Calculated properties

rev-vdW-DF2 predicts that Zn(Me-amd) adsorbed on Cu(111) (Me-amd: N,N'-dimethylacetamidinate) has a shortest bond from adsorbate Zn to surface Cu of 2.39 Å, a shortest bond from adsorbate N to surface Cu of 2.05 Å, a longest C-N bond length within the adsorbate of 1.47 Å, a C-C bond length within the adsorbate of 1.51 Å and a Zn-N bond length within the adsorbate of 1.93 Å.